Formula & Space group & Case & Method & Remark & Result \\
\hline
Nb4InC2P & P-6m2 & - & GGA-PBEsol & - & bulk modulus B$_{0}$ 193 GPa \\
SrCa$_{3}$Cl$_{4}$Br$_{4}$ & Cm, #8 & - & GGA-PBEsol & - & cell volume per atom 28.5 Å³ per atom \\
Rb$_{3}$I$_{2}$Cl & Cmcm, #63 & - & r²SCAN & - & hole effective mass (harmonic mean over directions) 1.471 mₑ; highest Γ-point phonon frequency of the simulation cell 104.8 1/cm; ΔH$_{mix}$ relative to RbI (P63/mmc) and RbCl (P63/mmc) 21.00 meV atom⁻¹ \\
Hg$_{3}$SSe$_{2}$ & P3m1, #156 & -2.4% uniaxial deformation along [11$\bar{2}$0], cell otherwise fixed & r²SCAN & without LO-TO splitting & top zone-centre optical mode 275 1/cm \\
AuSn & P6/mmm & - & HSE & doubtful: it relaxed to a cell whose proportions differ from the given one's by over 8%; without LO-TO splitting & top zone-centre optical mode 127 1/cm \\
Ca$_{3}$MgPBiI$_{2}$ & Pm, #6 & - & PET-MAD-S 1.6+D3(BJ) (machine-learned potential) & - & heat of formation -1.42 eV/atom \\
CV$_{2}$ & P$\bar{3}$m1, #164 & +3% strain applied along the [0001] axis & GFN1-xTB (tight binding) & - & lowest optical-branch frequency at the BZ center (negative for an imaginary mode) 145.6 1/cm \\
Sc3Co2Ga & P4/mmm & - & PBEsol+SOC & - & net magnetic moment μ 0.10 μB/atom \\
MoVFeAl & P4mm & - & RPA@PBEsol & doubtful: it includes the strain energy of another functional's geometry & heat of formation -0.07 eV/atom \\
K$_{2}$PbZnF$_{6}$ & Fm$\bar{3}$m, #225 & - & DD-r2SCANH & - & calculated VBM–CBM gap 7.64 eV \\
In$_{2}$GeTe & I$\bar{4}$2d, #122 & ε$_{biax}$ = +1.6% in the (001) plane & r²SCAN & - & energy relative to the unstrained structure 3.044 meV atom⁻¹; average in-plane stress (tensile positive) 0.912 GPa \\
Br₆GeScTl & P312 & - & r²SCAN & - & lowest optical-branch frequency at the BZ center (negative for an imaginary mode) 17.17 1/cm; average high-frequency dielectric constant 4.243; mean long-wavelength refractive index 2.060 \\
Ta2Ti4C3 & P3m1 & - & SevenNet-0 (machine-learned potential) & - & modulus of rigidity (Hill average) 70.64 GPa; VRH Young's modulus 185.3 GPa; elastic tensor component C$_{11}$ 326.3 GPa; elastic tensor component C$_{12}$ 111.0 GPa; elastic tensor component C$_{13}$ 93.46 GPa; elastic tensor component C$_{33}$ 246.1 GPa \\
MgPb$_{4}$Te$_{4}$Se & C2/m, #12 & - & GGA-PBEsol & - & cell volume per atom 30.8 Å³ per atom \\
SnB$_{2}$TiO$_{6}$ & R$\bar{3}$, #148 & ε$_{biax}$ = -0.8% in the (11$\bar{2}$0) plane & r²SCAN & - & energy relative to the unstrained structure 1.040 meV atom⁻¹; average in-plane stress (tensile positive) -1.890 GPa \\
CeIr & P6$_{3}$/mmc, #194 & - & HSE & - & cell volume per atom 22.5 Å³ per atom \\
Zr$_{2}$PdAu & P4/mmm, #123 & - & GGA-PBEsol & - & heat of formation -0.58 eV/atom \\
Mn$_{2}$Ge & P6$_{3}$/mmc, #194 & - & r2SCAN+rVV10 & - & cell volume per atom 13.6 Å³ per atom \\
InGa4P2As3 & R3m & -2.4% biaxial strain in the (0001) plane & HSE & without LO-TO splitting & top zone-centre optical mode 388 1/cm \\
Y$_{4}$AgAu$_{3}$Te$_{2}$ & Imm2, #44 & - & HSE & - & calculated VBM–CBM gap 0.00 eV \\
BeCd$_{3}$S$_{4}$ & P$\bar{4}$3m, #215 & ε$_{biax}$ = +1% in the (001) plane & r²SCAN & without LO-TO splitting & top zone-centre optical mode 448 1/cm \\
Pd2Ni4ZnCd5 & I4/mmm & - & HSE & - & heat of formation -0.19 eV/atom \\
ThNF & R-3m & +0.75% biaxial strain in the (0001) plane & r²SCAN & without LO-TO splitting & top zone-centre optical mode 563 1/cm \\
Cd$_{5}$Se$_{3}$Te$_{2}$ & R3m, #160 & -1.5% strain applied along the [0001] axis & MACE-MPA-0 (machine-learned potential) & - & lowest optical-branch frequency at the BZ center (negative for an imaginary mode) 21.32 1/cm \\